First-principles data

[ωB97M-V//r2SCAN+rVV10 with a CCSD(T) cluster correction] α-quartz SiO2(10-10) terminated by vicinal silanols at 7.6 per nm², reaction O-H* + SiH3(NiPr2) → O-SiH3* + HNiPr2 (first ligand exchange), lateral cell area of 1.31 nm² (remark: not checked against measurements): adsorption energy before reaction (negative if bound) = -0.75 eV, energy of the separated products relative to the separated reactants = -0.70 eV, energy change from separated reactants to products still adsorbed on the surface = -1.09 eV, desorption energy of the volatile product = 0.38 eV
[rev-vdW-DF2//r2SCAN+rVV10] hydroxylated monoclinic-phase HfO2(-111) at 2.3 terminal plus 2.3 bridging OH per nm², reaction O-H* + ZnCl2 → O-ZnCl* + HCl (first ligand exchange), lateral cell size 1.31 nm² (remark: not checked against measurements): reactant adsorption energy (negative if bound) = -2.12 eV, reaction energy with reactants and products at infinite separation = 0.51 eV, reaction energy at the best site found, after byproduct desorption and relative to the separated reactants = 0.01 eV, relative energy of the adsorbed product state before desorption (separated reactants = 0) = -0.10 eV, energy of desorption of the volatile reaction product = 0.61 eV
[r2SCAN+rVV10] Ge(111), with one H on each top Ge atom, etch step (*Ge)SiCl3 + Cl(g) → *Ge• + SiCl4(g) (Cl• breaking the last Si-Ge back bond, from the Si side), 1.25 nm² cell (remark: not checked against measurements; the gas has taken charge in one state, which semilocal DFT tends to put too low; without the halogen atom's spin-orbit coupling): adsorption energy before reaction (negative if bound) = -0.45 eV
[ωB97M-V//r2SCAN+rVV10] amorphous Al2O3 with 7.2 F per nm², ligand transfer F* + GaCl3 → Cl* + GaFCl2, which hands Cl to a top Al atom (originally bonded to 2 O and 2 F), 1.11 nm² cell (remark: not checked against measurements; one patch of a glass that a learned potential made; the surface is metastable, as it has a lower form): adsorption energy before reaction (negative if bound) = -1.52 eV, ΔE (separated reactants → separated products) = 0.57 eV, reaction energy with products still adsorbed, relative to the separated reactants = -0.49 eV, energy to desorb the gaseous product = 1.06 eV
[ωB97M-V//r2SCAN+rVV10] β-Si3N4(0001) surface with 6.0 NH2/nm² and 6.0 NH/nm², reaction Fe(CO)5 → Fe(CO)4* + CO (neutral ligand's displacement), lateral cell area of 1.50 nm² (remark: not checked against measurements): adsorption energy before reaction (negative if bound) = -0.46 eV, energy of the separated products relative to the separated reactants = 0.40 eV, E(separated products, best site found) − E(separated reactants) = 0.18 eV, energy change from separated reactants to products still adsorbed on the surface = 0.35 eV, desorption energy of the volatile product = 0.05 eV
[ωB97M-V//r2SCAN+rVV10] amorphous-state AlOF, ligand transfer F* + Zn(CH3)2 → CH3* + ZnF(CH3), which hands CH3 to a top Al atom (originally bonded to 4 F and 2 O), A = 1.39 nm² per surface cell (remark: not checked against measurements; one site of one small amorphous model; the starting site has a lower form): adsorption energy before reaction (negative if bound) = -0.71 eV, ΔE (separated reactants → separated products) = 1.14 eV, reaction energy with products still adsorbed, relative to the separated reactants = -0.56 eV, energy to desorb the gaseous product = 1.71 eV
[r2SCAN+rVV10] dimerized Si(100)-(2×1) with one terminal Si-H bond per dimer atom, etch step (*Si)2(*SiH)SiI + I2(g) → (*Si)(*SiH)SiI2 + *SiI (I2 breaking the Si-Si back bond), 1.18 nm² slab model (remark: not checked against measurements): reactant adsorption energy (negative if bound) = -0.40 eV, reaction energy ΔEr (product relative to isolated reactants) = 0.56 eV
[rev-vdW-DF2//r2SCAN+rVV10] 3C-SiC(001) 2×1 covered by H, reaction NH2(g) + H* → NH3(g) (abstraction by a radical) at a surface Si atom, lateral cell area of 1.52 nm² (remark: not checked against measurements; an electron probably moves on adsorption; other bonds change too; the surface has already gained unpaired spins): adsorption energy before reaction (negative if bound) = -1.96 eV
[HSE06-D3(BJ)//r2SCAN+rVV10 with a ωB97M-V cluster correction] Ge(001)-(2×1) with all other surface sites capped by H, reaction Ga(CH3)3(g) → Ga(CH3)2* + CH3* (dissociative adsorption; Ga(CH3)2 goes to the Ge atom and CH3 to the Sn atom) at neighbouring atoms of two dimers in one row (bare Ge and bare Sn), lateral cell area of 2.56 nm² (remark: not checked against measurements): adsorption energy before reaction (negative if bound) = -0.73 eV, ΔE_rxn from the separated reactants to the product = -2.09 eV
[RPBE//r2SCAN+rVV10] hydrogen-terminated InN(0001) surface, reaction NH3(g) + H* → NH2* + H2(g) (exchange with a surface group; the molecule's H atom bonds to the surface group's H atom, and the rest of the molecule stays on the surface) at a surface In atom, 75% H coverage of the top-layer atoms, lateral cell area 1.30 nm² (remark: not checked against measurements): adsorption energy before reaction (negative if bound) = -0.98 eV, energy of the separated products relative to the separated reactants = -0.14 eV, energy change from separated reactants to products still adsorbed on the surface = -0.06 eV, desorption energy of the volatile product = -0.08 eV
[r2SCAN+rVV10] otherwise clean GaP(001)-2×4 with mixed dimers, reaction AsH3(g) + CH3* → AsH2* + CH4(g) (exchange with a surface group; the molecule's H atom bonds to the surface group's C atom, and the rest of the molecule stays on the surface) at a surface Ga atom, a neighbouring P bears H, 2.36 nm² cell (remark: not checked against measurements): adsorption energy before reaction (negative if bound) = -0.56 eV, energy of the separated products relative to the separated reactants = -0.59 eV, energy change from separated reactants to products still adsorbed on the surface = -0.72 eV, desorption energy of the volatile product = 0.14 eV
[HSE06-D3(BJ)//r2SCAN+rVV10] InAs(110) surface, no adsorbates or surface termination groups, reaction MeOH → OMe* + H* (dissociative adsorption), lateral cell area of 1.57 nm² (remark: not checked against measurements): adsorption energy before reaction (negative if bound) = -0.88 eV, ΔE_rxn from the separated reactants to the product = 0.28 eV, E(product, best site found) − E(separated reactants) = -0.08 eV